{"compound": "GdHgGa", "space_group": "P6₃/mmc", "system": "+2% uniaxial strain along [1-100], other dimensions held", "method": "DFT (PBEsol)", "density of states within about 0.2 eV of the Fermi level [states/eV per atom]": 0.642, "spin polarisation near the Fermi level [%]": -24.57, "largest spin moment on one atom [μB]": 6.891, "energy relative to the unstrained cell [meV/atom]": 3.801, "uniaxial stress, positive in tension [GPa]": 2.882}
{"compound": "RuAg₂O₂F₄", "space_group": "C2/m", "method": "DFT (PBEsol)", "remark": "doubtful", "reflectance at 589 nm [%]": 42.59, "refractive index at 589 nm": 1.742, "extinction coefficient at 589 nm": 2.149}
{"compound": "AsSbSeTe₂", "space_group": "R3m", "method": "PET-OMat-S+D3(BJ) (machine-learned potential)", "elastic constant C44 [GPa]": 24.03, "Poisson's ratio (Hill average)": 0.291}
{"compound": "Zn₂CuGaSe₄", "space_group": "Amm2", "method": "hybrid DFT (HSE06)", "remark": "doubtful: it includes the strain energy of another functional's geometry", "energy relative to the I-42m order [meV/atom]": 49.45}